ZnIn2Te4 (space group I-4, no. 82), P = 6 GPa; PBEsol; frequency of the lowest Γ-point optical mode (negative values denote imaginary frequencies): 40.86 cm-1
Ba2SrPBi (space group P4/mmm, no. 123); LDA; frequency of the lowest Γ-point optical mode (negative values denote imaginary frequencies): 39.10 cm-1
rutile SnO2 (space group P4_2/mnm, no. 136), uniaxial strain ε = -1.5% along [001]; rigid-ion Morse (force field); frequency of the lowest Γ-point optical mode (negative values denote imaginary frequencies): 170.3 cm-1
YHf2Zr (space group Pmm2, no. 25), uniaxial [001] strain of +3.6%, laterally clamped; r²SCAN; frequency of the lowest Γ-point optical mode (negative values denote imaginary frequencies): 70.70 cm-1
Fe2CoNi (space group P2/m); EAM (force field); frequency of the lowest Γ-point optical mode (negative values denote imaginary frequencies): 111.8 cm-1
SrFe2TiO6 (space group R3, no. 146); rigid-ion Morse (force field); frequency of the lowest Γ-point optical mode (negative values denote imaginary frequencies): 143.3 cm-1
Ce3HfO8 (space group C2/m, no. 12); MACE-MPA-0+D3(BJ) (machine-learned potential); frequency of the lowest Γ-point optical mode (negative values denote imaginary frequencies): 48.81 cm-1
GaBN2 (space group P3m1, no. 156); MACE-MPA-0 (machine-learned potential); frequency of the lowest Γ-point optical mode (negative values denote imaginary frequencies): 238.1 cm-1
tiemannite (HgSe), +3% (001) biaxial strain; PBEsol; frequency of the lowest Γ-point optical mode (negative values denote imaginary frequencies): 112.1 cm-1
PtNi2Fe3 (space group P3m1, no. 156); EAM (force field); frequency of the lowest Γ-point optical mode (negative values denote imaginary frequencies): 113.2 cm-1
SiO2 (space group I41/amd), +4.5% biaxial strain in the (100) plane, other dimensions held; PBEsol; frequency of the lowest Γ-point optical mode (negative values denote imaginary frequencies): 274.0 cm-1; ⟨ε_∞⟩: 3.371 [measured: unstrained SiO2 (phase not stated): electronic permittivity 2.37]
ordered HgSe0.5Te0.5 (space group P3m1, no. 156), uniaxial strain ε = +1% along [11-20]; SevenNet-0 (machine-learned potential); frequency of the lowest Γ-point optical mode (negative values denote imaginary frequencies): 17.29 cm-1
ZrTe2, sheet, uniaxially strained by +0.5% along a shortest lattice vector; CHGNet 0.3.0 (machine-learned potential); frequency of the lowest Γ-point optical mode (negative values denote imaginary frequencies): 69.26 cm-1
rhombohedral GeSe; AM05; frequency of the lowest Γ-point optical mode (negative values denote imaginary frequencies): 82.38 cm-1
Sc5Ga2N7 (space group C2/m, no. 12); SevenNet-l3i5 (machine-learned potential); frequency of the lowest Γ-point optical mode (negative values denote imaginary frequencies): -87.47 cm-1
Fe6CuSn4 (space group R-3m); PET-OMat-S (machine-learned potential); frequency of the lowest Γ-point optical mode (negative values denote imaginary frequencies): -90.69 cm-1